Calculated properties

Compound; Space group; Theory; Valence-band spin splitting Δ_v [meV]; Linear-in-k valence-band spin-splitting parameter [eV Å]; CB spin splitting [meV]; CB spin-splitting coefficient α [eV Å]
BaAg₂SiSe₄; I4̄2m, #121; r²SCAN with spin–orbit coupling; 1; 0.11; 0.00; 0.05